First-principles data

Formula & Space group & System & Method & Remark & Result \\
\hline
amorphous hydrogenated silicon nitride (SiN:H) with 20 atomic percent hydrogen (simulation cell Si44N62H26) & - & one NO molecule, at one cell's lowest site, centred 2.05 Å from the nearest atom of the undisturbed glass, closest contact N to H 2.15 Å & r²SCAN+rVV10 & not checked against measurements; the glass is a bond-switching model; the search can miss sites where the gas takes an electron or reacts & binding energy of the dissolved species in the host (free gas as zero, negative if bound) -0.07 eV; solution-energy zero-point correction ΔE_ZPE 0.04 eV \\
the second transition state in the aqueous cleavage of the Ta-O bond of TaO(OH)2-OTaO(OH)2 (a cluster model of Ta2O5) by HF2⁻ & - & 3 further explicit waters, etchant at 1 mol/L, a path on which the metal first binds the new group; at this point: Ta-F forms and H transfer & ωB97M-V/SMD//B3LYP-D4 & - & Wiberg bond order between the central Ta and the leaving O 0.89; q_IAO(central Ta) 1.97 e; q_IAO(leaving O) -0.84 e \\
a-Al2O3 (7.2 OH/nm²) & - & O atom (bonded to O and Al of the surface) of reacted atomic O (turned into HO2 (with OH from the slab, on Al)), coverage 0.90 per nm² & r²SCAN on r²SCAN+rVV10 geometries & one small patch, and a learned potential made the glass; the surface is metastable, as it has a lower form; other products may be lower; less sure, as electrons probably drifted into a level that the hole pulls down & Bader charge on core-ionised O, counting the hole's positive charge -0.35 e; adsorbate's uptake of Bader electrons in response to core ionisation (overstates the charge transfer) 0.59 \\
NiAl (CsCl prototype), Σ5 (310)[001] symmetric tilt GB, Ni on Al site & - & one antisite atom per 0.78 nm² & GGA-PBEsol & not checked against measurements & E_seg(free surface) − E_seg(interface) per antisite atom in the Rice-Wang model, with E_seg negative if bound and the surface site the one left by cleavage 0.80 eV \\
Si0.5Ge0.5(100) 2×1 with a single H bonded to each dimer atom & - & etch step (*Ge)2(*SiH)Ge(OH) + H2O(g) → (*Ge)2Ge(OH)2 + *SiH2 (H2O breaking the Ge-Si dimer bond), 1.22 nm² cell & ωB97M-V//r²SCAN+rVV10 & r2SCAN+rVV10 missed its lab check on barriers; one random arrangement of the alloy & activation energy from the adsorbed state 1.55 eV; transition state energy with respect to the separated reactants 1.03 eV; reverse reaction barrier 1.52 eV \\
TaN & P-6m2 & O trapped at a vacancy of Ta, O next to 2 Ta and 4 N & PBEsol on rescaled r²SCAN geometries & not checked against measurements & interstitial O–vacancy binding energy without zero-point correction (positive = attractive) 1.22 eV; trapping energy of interstitial oxygen at the vacancy (positive if trapping is favourable, including r2SCAN zero-point energy) 1.25 eV \\
bare CuO(111) surface & - & reaction Cu* + SiCl4(g) → [1 Si in Cu's place, with 2 Cl adsorbed]* + CuCl2(g) at a top Cu atom (originally bonded to 3 O), 1.39 nm² cell & r²SCAN+rVV10 & not checked against measurements; another spin state is close in energy; electrons also move or pair; its electronic state is in doubt; r2SCAN+rVV10 distorts this crystal's cell & reaction energy ΔE of the surface conversion -2.12 eV \\
gaseous W(CO)4(PH3) & - & name: tetracarbonyl(phosphine)tungsten & binary-encounter-Bethe (BEB) theory on Hartree-Fock orbitals with an ωB97M-V threshold & not checked against measurements; Hartree-Fock's electronic state may differ from DFT's & electron-impact ionisation rate coefficient for Maxwellian electrons at kT = 2 eV 1.4e-15 m³/s; electron-impact ionisation rate coefficient for Maxwellian electrons at kT = 3 eV 7.4e-15 m³/s; electron-impact ionisation rate coefficient for Maxwellian electrons at kT = 5 eV 3.4e-14 m³/s; electron-impact ionisation rate coefficient for Maxwellian electrons at kT = 10 eV 1.5e-13 m³/s \\
gaseous AlH2(NEt2)⁻ & - & doublet, anion of: (diethylamido)dihydridoaluminium & ωB97X-D3(BJ) & the ion is at best metastable & r(Al-H) (center to ligand) 1.636 Å; distance between Al and N 1.855 Å; ∠H–Al–H 114 °; θ_H-Al-N 108 ° \\
amorphous InGaZnO4 & - & O atom (bonded to 2 In and 2 Ga; 2.96 Å from the defect) at an O vacancy holding two H (charge 0; as two H on metals; the missing O was bonded to 2 In and 1 Zn; nearest metals In at 2.0 Å, In at 2.4 Å, Zn at 3.2 Å, Ga at 3.3 Å and Ga at 3.6 Å) & HSE06 on r²SCAN geometries & such values missed their lab check; a learned potential made the glass & ¹⁷O NMR quadrupolar coupling parameter C_Q -1.70 MHz \\
amorphous Ga2O3 & - & Ga atom (bonded to 4 O; to 5 O without the defect; 3.02 Å from the defect) at an O vacancy holding one H (charge +1; as H on metal; the missing O was bonded to 3 Ga; nearest metals Ga at 1.7 Å, Ga at 1.8 Å, Ga at 2.4 Å, Ga at 3.0 Å and Ga at 3.1 Å) & r²SCAN & not checked against measurements; a learned potential made the glass; includes a lasting rearrangement of the glass; without the cell's charged background, about 0.2 eV higher per unit of positive charge; with the core hole its sign may differ & initial-state Ga 1s binding energy relative to the average for gallium in the defect-free film 0.33 eV; initial-state Ga 1s core-level binding energy shift relative to the same atom in the defect-free structure 0.40 eV \\
polar orthorhombic (Pca21) HfO2 with Ti on 6.25% of the cation sites & - & (111) film at +1% biaxial strain, one quasi-random Hf30Ti2O64 cell, single domain, axis 1 the long one and 3 along the polarization as counted from fluorite & GGA-PBEsol & not checked against measurements & effective d33 of a film clamped by its substrate, along the film normal -1.19 pm/V \\
(0001)-oriented β-Si3N4 covered by NH2 and NH species at respective areal densities of 6.0 and 6.0 per nm² & - & etch step (*N)2(*NH)SiF + HCl(g) + NH3(g) → (*N)2SiClF···*NH2 + NH3(g) (HCl adding across the Si-N back bond (to *NH), with NH3 as the proton's relay), 1.50 nm² cell & RPBE//r²SCAN+rVV10 & not checked against measurements & ΣE(isolated products) − ΣE(isolated reactants) 1.46 eV; relative energy of the adsorbed product state (separated reactants = 0) 1.34 eV; desorption energy of the gas-phase product 0.12 eV \\
monoclinic ZrO2, space group P21/c, doped with aluminum (6.25% of cation sites) and containing 1.56% compensating oxygen vacancies & - & clamped to the polar phase's (001) plane at -2% biaxial strain, in its own lowest orientation, one quasi-random Zr30Al2O63 cell & r²SCAN+rVV10 & - & average Born effective charge of Al 3.38 e; average Born effective charge of Zr 5.26 e; average Born effective charge of O -2.61 e \\
bare Ru(0001) & - & RuO4 adsorbed on a full inhibitor layer of bis(dimethylamino)dimethylsilane (bound by SiMe2(NMe2)2 → SiC6H17N2* + ½ H2; 1.9 per nm²), 1.57 nm² cell & optB88-vdW//r²SCAN+rVV10 & not checked against measurements; the adsorbed precursor is ionized, so this holds only at about one per cell & adsorption energy of the intact molecule, negative when bound -1.48 eV \\
Si substituting for Mo at the coincidence interface of tetragonal MoSi2(110) with two sheets of graphene & - & one antisite atom per 0.71 nm², matched at 4:13 surface cells, rotated by 13.9°, graphene strained by 2.1% and 1.8% & RPBE+D4 & the same calculation in r2SCAN missed its lab check; an idealized interface, with no sites tried inside the graphene & Rice–Wang change in the work of separation per antisite atom on the MoSi2 fracture surface (negative if embrittling) -0.25 eV \\
InAs (F-43m) with a substitutional silicon concentration of 1.1×10²¹ cm⁻³ (6.25% of the indium sublattice) & - & periodic array of neutral dopants, at the undoped r2SCAN+rVV10 lattice, no spin-orbit coupling & r²SCAN & the same calculation in HSE06 missed its lab check & computed doping-induced band gap change between the host-like band edges -0.098 eV \\
gaseous Lu(OiPr)3 & - & - & PBE0-D3(BJ) & - & dipole moment of the molecule, μ 0.37 D; HOMO energy, E_HOMO -7.02 eV; computed HOMO-LUMO separation 5.51 eV; zero-point vibrational energy 766.5 kJ mol⁻¹; standard absolute molar entropy, 298 K 637 J/(mol K); harmonic wavenumber of the most intense infrared absorption 1213 cm⁻¹ \\
a-ZrO2 & - & reaction Zr-O + NH3 → Zr-NH2 + H-O of one molecule with one Zr-O bond, at one 2.02 Å bond picked as typical, with the attacked Zr bonded to 7 O, and the leaving O to 3 Zr at angles of 107° and 145° to the bond & PBE0-D3(BJ) on r²SCAN+rVV10 geometries & the same calculation in r2SCAN+rVV10 missed its lab check on reaction energies; a learned potential made the glass; other bonds change too; the search is unsure in glasses with a metal; the attacked bond doesn't fully break & ΔEr with respect to the isolated gas molecule and the empty glass host (exothermic if < 0) 1.46 eV \\
hafnon (HfO4Si) & - & Ge_Hf, in its lowest form at each charge & DD-r²SCAN & not checked against measurements & (+/0) level relative to the valence band maximum 1.26 eV; dε(+1/0)/dP, referenced to the VBM -9 meV/GPa; shift per unit pressure of the (+1/0) trap depth measured from the conduction band edge, EC − ET 33 meV/GPa \\
In-Zn-O in the amorphous phase (In:Zn at. ratio 1:1) & - & O atom (bonded to 3 In and 1 Zn; 2.82 Å from the defect) at an O vacancy holding one H (charge +1; as H on metal; the missing O was bonded to 3 In and 1 Zn; nearest metals Zn at 1.9 Å, In at 2.2 Å, In at 2.6 Å, In at 2.7 Å and Zn at 2.7 Å) & HSE06 on r²SCAN geometries & such values missed their lab check; a learned potential made the glass; the sign means little, as η is near 1 & ¹⁷O NMR quadrupolar coupling parameter C_Q -3.56 MHz \\
clean W(110) surface & - & inhibitor layer of octylphosphonic acid (bound by OctPO3H2 → PC8H18O3* + ½ H2), 1.48 nm² cell & rev-vdW-DF2//r²SCAN+rVV10 & r2SCAN+rVV10 missed its lab check on layers' densities and losses & stepwise reaction energy per added molecule for a coverage increase from 0 to 0.7 molecules/nm² -2.99 eV; stepwise reaction energy per added molecule for a coverage increase from 0.7 to 1.3 molecules/nm² -3.19 eV; stepwise reaction energy per added molecule for a coverage increase from 1.3 to 2 molecules/nm² -2.79 eV; stepwise reaction energy per added molecule for a coverage increase from 2 to 2.7 molecules/nm² -2.58 eV; stepwise reaction energy per added molecule for a coverage increase from 2.7 to 3.4 molecules/nm² -3.38 eV; stepwise reaction energy per added molecule for a coverage increase from 3.4 to 4 molecules/nm² -4.01 eV \\
a free-standing (110) film of 9 cation layers cut from rock salt (Fm-3m) AlN & - & bare & PBEsol on r²SCAN+rVV10 geometries & not checked against measurements & surface energy σ (mean of both faces) 3.43 J/m²; E_rel (ref. bulk WZ, P63mc) 753.4 meV per cation; energy of the crystal that it was cut from relative to the bulk wurtzite (P63mc) phase 207.2 meV per cation; vacuum-level difference ΔE_vac between the two sides (absolute value) 0.01 eV \\
the gas-phase dissociative ionization e⁻ + ZrCl2(OEt) → ZrCl(OEt) + Cl⁺ + 2 e⁻ & - & - & PBE0-D3(BJ)//ωB97X-D3(BJ) & not checked against measurements; a ground state's spin is unsure & 0 K thermochemical threshold energy 18.30 eV \\